zinc-blende InP [F-43m], interstitial O, charge 0 / r2SCAN meta-GGA (remark: such values missed their lab check, which had only other elements; one k-point can split like atoms by about 0.3 eV) / initial-state P 2p binding-energy shift from the perfect crystal (one atom 4.3 Å from the defect's centre) 0.02 eV / initial-state In 3d binding-energy shift from the perfect crystal (one atom 4.4 Å from the defect's centre) 0.04 eV / initial-state P 2p binding-energy shift from the perfect crystal (one atom 4.4 Å from the defect's centre) 0.02 eV / initial-state P 2p binding-energy shift from the perfect crystal (one atom 5.1 Å from the defect's centre) -0.10 eV / initial-state In 3d binding-energy shift from the perfect crystal (one atom 5.4 Å from the defect's centre) -0.09 eV